Relaxed structures from a DFT study of the Al vacancy at the perfect basal screw dislocation in AlN (P63mc)

They can include metastable forms and reference structures, such as a clean host or a free molecule. Learned potentials proposed many of the starting structures, and made any amorphous part.

The defect in the dipole's cell (Al287N288, charge -2, net moment 1 μB), relaxed in r2SCAN:
575
Lattice="16.2484 -14.9327 1.5532 16.1962 14.9327 -1.5536 0 0 12.4276" pbc="T T T"
N 22.725 7.168 -0.673
Al 10.13 7.751 -0.584
Al 20.933 7.757 -0.494
N 20.937 9.662 -0.463
N 20.928 4.714 -0.399
Al 11.94 5.275 -0.386
N 11.928 7.166 -0.432
N 17.318 7.183 -0.374
Al 15.525 7.766 -0.361
N 15.527 9.662 -0.355
Al 11.932 10.238 -0.435
Al 17.322 10.251 -0.357
Al 20.914 2.809 -0.289
N 15.528 4.692 -0.287
Al 17.324 5.284 -0.307
N 17.321 12.148 -0.283
Al 15.527 12.738 -0.251
N 11.925 2.186 -0.169
N 17.318 2.212 -0.143
Al 15.533 2.793 -0.146
Al 22.701 0.35 0.023
N 15.562 -0.289 0.109
N 20.961 -0.295 0.12
Al 17.357 0.313 0.072
Al 11.962 0.284 0.15
N 3.775 2.192 0.187
Al 29.06 2.797 0.192
N 11.967 -2.8 0.349
Al 15.572 -2.187 0.255
N 10.202 -0.315 0.344
Al 20.983 -2.19 0.366
N 25.429 2.181 0.371
Al 10.18 -2.202 0.493
Al 7.44 2.782 0.524
N 10.168 -5.274 0.614
Al 22.767 -4.669 0.648
N 22.76 -2.787 0.645
N 7.437 4.675 0.589
Al 25.445 5.263 0.588
Al 23.644 7.757 0.849
Al 6.536 -4.688 0.917
N 23.662 4.68 0.937
N 26.392 -5.297 0.96
N 6.522 -2.783 0.953
Al 23.667 2.77 0.974
Al 9.222 5.264 0.958
N 9.213 7.158 0.954
Al 26.41 -2.208 1.098
N 20.016 7.189 1.077
Al 12.83 7.762 1.13
N 12.835 9.651 1.128
Al 20.023 10.245 1.107
N 28.202 -2.809 1.223
Al 4.731 -2.212 1.169
N 9.176 2.177 1.234
N 12.84 4.683 1.194
Al 20.023 5.291 1.153
N 14.624 7.176 1.193
Al 18.223 7.768 1.17
N 18.225 9.666 1.188
Al 14.624 10.25 1.201
N 26.479 -0.328 1.302
Al 6.48 0.314 1.303
N 20.006 2.213 1.324
N 18.226 4.704 1.253
Al 14.632 5.28 1.251
N 14.632 12.144 1.287
Al 18.222 12.734 1.278
N 4.72 -0.312 1.375
Al 28.207 0.295 1.441
N 14.623 2.198 1.425
Al 12.838 2.789 1.37
Al 18.226 2.802 1.382
N 31.785 -0.296 1.455
Al 1.122 0.298 1.469
Al 14.658 0.297 1.641
Al 20.065 0.319 1.635
N 14.659 -12.733 1.68
Al 18.243 -12.138 1.703
N 12.876 -0.303 1.719
N 18.267 -0.283 1.65
N 28.167 2.2 1.739
N 18.261 -10.24 1.844
N 14.666 -2.785 1.826
Al 18.272 -2.18 1.821
Al 4.682 2.801 1.783
N 12.88 -10.238 1.915
Al 14.668 -9.65 1.853
Al 20.051 -9.641 1.933
N 14.666 -7.753 1.914
Al 18.262 -7.156 1.933
N 18.266 -5.263 1.919
Al 14.669 -4.68 1.91
N 20.058 -2.772 1.932
Al 12.875 -2.2 1.873
Al 9.223 0.264 1.891
N 6.435 2.166 1.942
Al 26.377 2.797 1.908
N 20.054 -7.752 2.024
Al 12.868 -7.169 1.98
N 12.875 -5.274 1.991
Al 20.065 -4.665 1.996
N 9.24 -2.782 2.092
N 23.795 -0.309 2.069
N 26.385 4.694 2.101
Al 6.505 5.269 2.133
N 9.244 -7.76 2.159
N 23.68 -5.278 2.229
Al 9.252 -4.685 2.181
Al 23.696 -2.167 2.208
Al 23.669 -7.171 2.251
N 7.458 -5.267 2.447
N 22.727 7.179 2.426
Al 25.473 -4.686 2.493
Al 7.456 -2.2 2.494
Al 22.731 5.27 2.492
Al 10.126 7.76 2.524
N 25.477 -2.803 2.603
N 10.151 4.674 2.558
Al 20.932 7.764 2.611
N 20.937 9.666 2.642
N 3.817 -2.788 2.724
N 7.503 -0.304 2.707
N 22.669 2.199 2.658
N 20.928 4.719 2.707
Al 11.937 5.278 2.721
N 11.923 7.171 2.676
N 17.317 7.185 2.731
Al 15.523 7.769 2.746
Al 11.923 10.246 2.673
Al 29.084 -2.195 2.806
Al 25.453 0.27 2.83
Al 10.149 2.789 2.777
Al 20.915 2.814 2.838
N 15.529 4.693 2.818
Al 17.324 5.288 2.798
N 15.525 9.664 2.754
Al 17.32 10.253 2.751
N 17.317 12.15 2.824
N 11.924 2.186 2.937
Al 15.521 12.74 2.859
N 2.025 -0.299 2.998
N 29.109 -0.3 2.98
Al 3.806 0.303 2.979
Al 30.878 0.299 3.031
N 17.314 2.207 2.959
Al 15.529 2.794 2.96
N 17.347 -12.737 3.234
Al 15.558 -12.139 3.249
N 15.564 -0.291 3.21
Al 17.357 0.308 3.175
N 20.95 -0.285 3.261
Al 11.96 0.285 3.256
N 3.775 2.193 3.295
Al 29.067 2.797 3.302
N 15.571 -10.241 3.391
Al 17.361 -9.645 3.404
N 17.361 -2.776 3.385
Al 15.571 -2.189 3.361
Al 22.715 0.347 3.367
N 25.417 2.203 3.449
N 20.957 -10.236 3.487
Al 11.971 -9.649 3.493
N 17.361 -7.752 3.478
N 11.963 -7.75 3.542
Al 15.567 -7.161 3.467
N 15.57 -5.267 3.465
Al 17.367 -4.67 3.463
N 11.967 -2.799 3.455
Al 20.97 -2.18 3.49
N 10.201 -0.314 3.45
Al 20.962 -7.158 3.596
N 20.968 -5.265 3.572
Al 11.967 -4.692 3.551
Al 10.181 -2.2 3.6
Al 7.441 2.782 3.631
Al 10.162 -7.17 3.693
N 10.17 -5.269 3.718
N 22.752 -2.77 3.746
N 7.437 4.675 3.696
Al 25.453 5.283 3.693
N 22.753 -7.769 3.779
Al 22.763 -4.66 3.755
Al 6.536 -4.679 4.025
N 23.667 4.714 4.028
Al 23.646 7.769 3.955
N 26.382 -5.282 4.066
N 6.521 -2.777 4.06
Al 23.664 2.815 4.081
Al 9.222 5.269 4.065
N 9.21 7.165 4.06
Al 26.388 -2.185 4.202
N 20.014 7.194 4.179
Al 12.825 7.768 4.237
N 12.827 9.659 4.235
Al 20.022 10.248 4.214
N 28.18 -2.798 4.329
Al 4.73 -2.207 4.276
N 9.176 2.177 4.342
N 12.838 4.685 4.3
Al 20.017 5.297 4.261
N 14.62 7.179 4.299
Al 18.221 7.771 4.276
N 18.224 9.668 4.293
Al 14.618 10.254 4.309
N 26.421 -0.302 4.383
Al 6.481 0.314 4.411
N 19.991 2.221 4.431
N 18.22 4.707 4.357
Al 14.63 5.282 4.356
N 14.617 12.15 4.395
Al 18.222 12.735 4.384
N 4.72 -0.309 4.482
Al 28.171 0.298 4.543
N 14.619 2.197 4.529
Al 12.835 2.79 4.476
Al 18.215 2.805 4.49
N 31.775 -0.295 4.569
Al 1.115 0.298 4.58
Al 14.653 0.297 4.744
N 14.663 -12.733 4.788
Al 18.242 -12.138 4.812
N 12.873 -0.304 4.823
N 18.248 -0.284 4.754
Al 20.036 0.328 4.766
N 28.158 2.202 4.839
N 14.665 -2.786 4.931
Al 18.264 -2.182 4.934
Al 4.682 2.8 4.891
N 12.884 -10.238 5.02
N 18.26 -10.241 4.951
Al 14.671 -9.65 4.96
Al 20.05 -9.642 5.04
N 14.668 -7.753 5.02
Al 18.261 -7.158 5.041
N 18.264 -5.266 5.027
Al 14.669 -4.68 5.017
N 20.05 -2.774 5.04
Al 12.874 -2.2 4.98
Al 9.224 0.263 4.999
N 6.435 2.166 5.049
Al 26.373 2.809 5
N 20.052 -7.753 5.13
Al 12.871 -7.166 5.088
N 12.875 -5.272 5.098
Al 20.062 -4.666 5.109
N 23.717 -0.273 5.135
N 9.241 -2.78 5.198
N 26.391 4.705 5.197
Al 6.505 5.267 5.239
N 9.248 -7.745 5.263
N 23.673 -5.267 5.336
Al 9.254 -4.682 5.287
Al 23.668 -2.155 5.323
Al 23.666 -7.163 5.36
N 22.721 7.203 5.523
N 7.459 -5.259 5.551
Al 25.462 -4.669 5.601
Al 7.456 -2.201 5.604
Al 22.728 5.305 5.584
Al 10.121 7.769 5.631
N 25.453 -2.779 5.706
N 22.663 2.227 5.707
N 10.15 4.674 5.663
Al 20.927 7.77 5.717
N 20.933 9.671 5.748
N 3.817 -2.786 5.829
N 7.503 -0.304 5.816
N 20.927 4.733 5.811
Al 11.935 5.281 5.828
N 11.919 7.175 5.782
N 17.315 7.187 5.836
Al 11.915 10.254 5.782
Al 29.064 -2.189 5.916
Al 25.412 0.302 5.937
Al 10.149 2.789 5.883
Al 20.909 2.828 5.944
N 15.524 4.694 5.922
Al 17.318 5.289 5.904
Al 15.522 7.77 5.852
N 15.525 9.665 5.857
Al 17.32 10.253 5.857
N 17.318 12.15 5.929
N 11.924 2.185 6.045
Al 15.523 12.741 5.961
N 2.026 -0.299 6.103
N 29.069 -0.294 6.091
Al 3.807 0.301 6.086
Al 30.853 0.297 6.141
N 17.301 2.209 6.061
Al 15.522 2.795 6.066
N 17.345 -12.737 6.342
N 15.547 -0.293 6.311
Al 17.337 0.309 6.279
Al 15.554 -12.142 6.36
N 20.934 -0.278 6.355
Al 11.961 0.283 6.364
N 3.775 2.192 6.402
Al 29.05 2.789 6.413
N 15.568 -10.243 6.501
Al 17.358 -9.648 6.512
N 17.353 -2.782 6.491
Al 15.568 -2.189 6.469
Al 22.678 0.405 6.516
N 25.405 2.222 6.525
N 20.957 -10.237 6.594
Al 11.976 -9.647 6.599
N 17.359 -7.755 6.584
N 11.966 -7.748 6.648
Al 15.566 -7.163 6.576
N 15.567 -5.27 6.573
Al 17.364 -4.672 6.572
N 11.969 -2.798 6.563
Al 20.955 -2.17 6.608
N 10.202 -0.316 6.559
Al 20.963 -7.164 6.702
N 20.969 -5.276 6.675
Al 11.969 -4.691 6.659
Al 10.181 -2.203 6.709
Al 7.441 2.78 6.738
Al 10.167 -7.163 6.801
N 10.171 -5.264 6.825
N 7.437 4.673 6.802
Al 25.467 5.294 6.794
N 22.753 -7.772 6.885
Al 22.756 -4.653 6.867
N 22.739 -2.76 6.86
Al 6.537 -4.688 7.137
Al 23.655 2.891 7.12
N 23.692 4.779 7.083
Al 23.641 7.733 7.076
N 26.372 -5.269 7.172
N 6.523 -2.783 7.168
Al 9.221 5.267 7.17
N 9.209 7.161 7.164
Al 26.354 -2.169 7.32
N 20.01 7.199 7.283
Al 12.828 7.767 7.341
N 12.833 9.658 7.334
Al 20.023 10.24 7.324
N 28.159 -2.787 7.441
Al 4.731 -2.212 7.385
N 9.176 2.176 7.449
N 12.839 4.684 7.406
Al 20.008 5.301 7.368
N 14.622 7.178 7.406
Al 18.22 7.771 7.383
N 18.222 9.669 7.4
Al 14.622 10.253 7.413
N 26.341 -0.292 7.511
Al 6.482 0.312 7.518
N 19.972 2.211 7.514
N 18.21 4.707 7.458
Al 14.631 5.281 7.464
N 14.627 12.147 7.497
Al 18.223 12.733 7.49
N 4.721 -0.312 7.589
N 14.621 2.197 7.639
Al 12.836 2.789 7.584
Al 18.212 2.801 7.591
N 31.778 -0.295 7.665
Al 1.117 0.297 7.682
Al 28.12 0.293 7.667
N 18.212 -0.288 7.839
N 14.65 -12.735 7.896
Al 18.242 -12.139 7.919
N 12.875 -0.304 7.933
Al 14.657 0.295 7.854
Al 20.024 0.308 7.881
N 14.665 -2.786 8.04
Al 18.27 -2.178 8.038
N 28.136 2.195 7.951
Al 4.682 2.799 7.998
N 12.875 -10.243 8.131
N 18.259 -10.242 8.059
Al 14.665 -9.653 8.07
Al 20.05 -9.644 8.148
N 14.665 -7.756 8.129
Al 18.258 -7.163 8.148
N 18.257 -5.276 8.134
Al 14.669 -4.681 8.126
N 20.038 -2.812 8.132
Al 12.875 -2.2 8.088
N 23.755 -0.226 8.113
Al 9.224 0.262 8.106
Al 26.336 2.768 8.117
N 20.052 -7.756 8.237
Al 12.868 -7.17 8.199
N 12.874 -5.275 8.207
Al 20.058 -4.678 8.211
N 6.436 2.164 8.157
N 9.24 -2.787 8.307
N 26.369 4.676 8.315
Al 6.505 5.266 8.345
N 9.26 -7.737 8.369
N 23.669 -5.271 8.441
Al 9.249 -4.693 8.398
Al 23.665 -7.165 8.466
Al 23.616 -2.12 8.461
N 22.691 2.513 8.649
N 22.723 7.135 8.643
N 7.456 -5.278 8.664
Al 25.451 -4.658 8.712
Al 7.456 -2.204 8.711
Al 22.722 5.158 8.704
Al 10.127 7.759 8.73
N 25.428 -2.761 8.83
N 10.151 4.673 8.769
Al 20.939 7.737 8.827
N 3.818 -2.791 8.938
N 7.504 -0.307 8.923
N 20.88 4.738 8.919
Al 11.938 5.277 8.934
N 11.924 7.17 8.887
N 17.318 7.184 8.945
N 20.937 9.652 8.856
Al 11.926 10.246 8.884
Al 29.077 -2.189 9.015
Al 10.15 2.788 8.99
Al 20.931 2.804 9
N 15.528 4.692 9.031
Al 17.324 5.285 9.012
Al 15.525 7.767 8.959
N 15.526 9.663 8.964
Al 17.321 10.252 8.964
N 17.32 12.149 9.036
Al 15.526 12.74 9.066
N 2.026 -0.3 9.207
N 29.097 -0.296 9.173
Al 3.807 0.3 9.192
Al 25.284 0.296 9.213
Al 30.868 0.299 9.234
N 11.925 2.185 9.153
N 17.312 2.206 9.175
Al 15.53 2.792 9.175
N 17.343 -12.737 9.448
N 15.556 -0.292 9.426
N 20.806 -0.345 9.398
Al 17.355 0.302 9.391
Al 15.551 -12.141 9.464
Al 11.962 0.283 9.472
N 3.775 2.191 9.509
Al 29.048 2.794 9.513
N 15.567 -10.244 9.607
Al 17.358 -9.649 9.62
N 17.359 -2.777 9.603
Al 15.571 -2.188 9.576
N 20.957 -10.238 9.701
Al 11.958 -9.66 9.71
N 17.358 -7.757 9.694
Al 15.566 -7.163 9.683
N 15.569 -5.269 9.681
Al 17.366 -4.669 9.677
N 11.968 -2.799 9.671
Al 20.955 -2.135 9.691
N 10.202 -0.317 9.666
N 25.393 2.183 9.685
N 11.961 -7.757 9.758
Al 20.962 -7.165 9.81
N 20.965 -5.279 9.786
Al 11.967 -4.693 9.767
Al 10.18 -2.205 9.816
Al 7.441 2.78 9.845
Al 10.162 -7.171 9.915
N 10.171 -5.27 9.938
N 7.438 4.673 9.909
Al 25.433 5.255 9.916
N 22.753 -7.774 9.991
Al 22.753 -4.654 9.971
N 22.735 -2.772 9.98
Al 6.535 -4.693 10.241
Al 23.601 2.711 10.204
Al 23.637 7.73 10.165
N 26.385 -5.285 10.264
N 6.522 -2.786 10.275
N 23.668 4.677 10.274
Al 9.223 5.266 10.277
N 9.214 7.161 10.27
Al 26.398 -2.177 10.427
N 20.013 7.192 10.404
Al 12.83 7.761 10.448
N 12.836 9.65 10.443
Al 20.025 10.237 10.426
N 28.192 -2.802 10.54
Al 4.731 -2.213 10.491
N 12.841 4.682 10.513
Al 20.013 5.29 10.475
N 14.625 7.175 10.513
Al 18.223 7.767 10.491
N 18.223 9.666 10.508
Al 14.625 10.25 10.52
N 26.475 -0.305 10.604
Al 6.481 0.313 10.624
N 9.177 2.176 10.555
N 20.008 2.226 10.629
N 18.215 4.704 10.575
Al 14.634 5.279 10.571
N 14.635 12.144 10.605
Al 18.224 12.732 10.597
N 4.721 -0.312 10.695
N 14.624 2.197 10.748
Al 12.839 2.788 10.691
Al 18.23 2.799 10.698
N 31.782 -0.294 10.769
Al 1.12 0.297 10.788
Al 28.197 0.302 10.752
Al 20.07 0.316 10.895
N 14.65 -12.733 11
Al 18.242 -12.139 11.024
N 12.877 -0.303 11.041
N 18.241 -0.274 10.98
Al 14.66 0.296 10.963
N 14.666 -2.785 11.148
Al 18.276 -2.168 11.142
N 28.151 2.204 11.059
Al 4.683 2.8 11.104
N 12.875 -10.242 11.236
N 18.26 -10.242 11.165
Al 14.664 -9.652 11.174
N 14.665 -7.755 11.236
N 18.262 -5.27 11.24
Al 14.668 -4.681 11.232
Al 12.875 -2.2 11.195
Al 9.224 0.262 11.212
Al 26.344 2.784 11.232
Al 20.05 -9.644 11.255
N 20.052 -7.756 11.346
Al 12.867 -7.172 11.303
Al 18.26 -7.159 11.254
N 12.874 -5.277 11.313
Al 20.061 -4.667 11.316
N 20.048 -2.789 11.26
N 6.436 2.165 11.263
N 9.239 -2.786 11.414
N 23.961 -0.387 11.445
N 26.379 4.682 11.426
N 9.247 -7.764 11.478
N 23.681 -5.278 11.545
Al 9.248 -4.692 11.505
Al 23.725 -2.19 11.545
Al 6.505 5.267 11.452
Al 23.668 -7.17 11.569
N 7.455 -5.281 11.768
Al 25.482 -4.699 11.814
Al 7.455 -2.202 11.816
Al 22.737 5.253 11.814
N 25.507 -2.833 11.93
N 22.672 2.191 11.946
N 10.152 4.673 11.877
N 3.819 -2.793 12.044
N 7.503 -0.306 12.029
Al 29.087 -2.194 12.122
Al 10.15 2.788 12.096
Al 25.506 0.246 12.213
N 2.026 -0.301 12.315
N 29.115 -0.298 12.29
Al 3.807 0.301 12.298
Al 30.882 0.299 12.346
N 17.344 -12.737 12.554
Al 15.554 -12.14 12.568
N 15.569 -10.242 12.712
Al 17.359 -9.647 12.725
N 17.36 -2.775 12.708
N 20.958 -10.237 12.808
Al 11.963 -9.657 12.815
N 17.36 -7.753 12.8
Al 15.567 -7.162 12.789
N 15.57 -5.268 12.787
Al 17.367 -4.668 12.781
N 11.96 -7.755 12.864
Al 20.963 -7.162 12.916
N 20.97 -5.272 12.892
Al 11.965 -4.694 12.872
Al 10.157 -7.178 13.016
N 22.754 -7.772 13.098
